Calculated properties

Formula, System, Functional, Remark, Result
bare Ir(111), "ordered monolayer of the thiol C18H38S (R-SH → RS* + ½ H2, R = octadecyl), 3.93 molecules per nm², 1 per cell", r²SCAN+rVV10 on rev-vdW-DF2 geometries, not checked against measurements; a thicker slab probably binds a little more strongly, energy of reaction per attached molecule starting from the unfunctionalised substrate and the gas (negative if downhill) -3.43 eV
a-In–Ga–Zn–O with cation ratio In:Ga:Zn = 4:2:3, "Zn atom (neighbours O at 1.87, 1.97, 2.03 and 2.05 Å; nearest metal Zn at 2.76 Å), defect-free, quenched sample 2", HSE06 ΔSCF on r²SCAN geometries, not checked against measurements; a learned potential made the glass, Zn 2p core-level binding energy shift relative to the Zn average in the defect-free film 0.08 eV
"H transfer to the surface, AlH2(N(CH3)3)* → AlH(N(CH3)3)* + H*, on Rh(111)", -, RPBE//rev-vdW-DF2, this method puts whole depositions too far uphill, energy of reaction with all species adsorbed separately -0.08 eV
gas-phase dissociative ionization e⁻ + Ru(EtCp)(CO)2 → Ru(CO)2⁺ + EtCp + 2 e⁻, -, B2GP-PLYP-D3(BJ)//ωB97X-D3(BJ), not checked against measurements, thermochemical reaction threshold ΔE(0 K) 12.04 eV